compound	system	method	result
gas-phase protolysis TaH2(NH2)Cp2 + NH3 → TaH(NH2)2Cp2 + H2	-	ωB97X-D3(BJ)	distance between the newly bonded Ta and N atoms in the first product 2.05 angstrom; Mayer bond order of the new Ta-N bond in the first product 1.23; net atomic charge of Ta in the first product by Hirshfeld partitioning 0.50 e; length of the new H-H bond in the second product 0.76 angstrom; Mayer bond order of the new H-H bond in the second product 1.00
the gas-phase protolysis Ta((CH3)3CN)(N(CH3)2)3 + CH3OH → Ta((CH3)3CN)(N(CH3)2)2(CH3O) + HN(CH3)2	-	ωB97X-D3(BJ)	R_Ta–N (reacting bond in reactant 1) 2.00 angstrom; Ta-N Mayer BO (reacting bond, reactant 1) 1.06; Ta partial charge in the first reactant (Hirshfeld scheme) 0.67 e; second reactant's reacting H–O bond length 0.96 angstrom; Mayer bond order of the second reactant's reacting hydrogen–oxygen bond 0.98
the gas-phase ligand exchange Ta(CH3)3Cl2 + SiH3N(CH3)2 → Ta(N(CH3)2)(CH3)3Cl + SiH3Cl	-	ωB97X-D3(BJ)	distance between the newly bonded Ta and N atoms in the first product 1.93 angstrom; Mayer bond order of the new Ta-N bond in the first product 1.25; net atomic charge of Ta in the first product by Hirshfeld partitioning 0.68 e; distance between the newly bonded Si and Cl atoms in the second product 2.05 angstrom; second-product Mayer bond order for the newly created Si–Cl bond 1.13; Hirshfeld charge on Si in the second product 0.34 e
the product complex of the gas-phase silylation Ta(N(CH3)2)5 + Si2H6 → Ta(N(CH3)2)4(SiH3) + SiH3N(CH3)2	singlet	ωB97X-D3(BJ)	Ta–N separation for the bond that undergoes scission in the reaction 4.39 angstrom; MBO of the Ta–N bond that breaks in the reaction 0.00; internuclear distance R(Si-Si) of the bond that undergoes scission 3.84 angstrom; Mayer bond order of the Si-Si bond cleaved in the reaction 0.00; Ta-Si internuclear distance for the bond formed in going from reactants to products 2.63 angstrom; Ta-Si MBO (bond formed on reaction) 0.97